Simulation summary

AM05 predicts that Y2InSc3O6 (space group C2/m, #12) (remark: doubtful: it includes the strain energy of another functional's geometry) has an E_mix (ref. YScO2 and InScO2, both R-3m) of 25.40 meV/atom.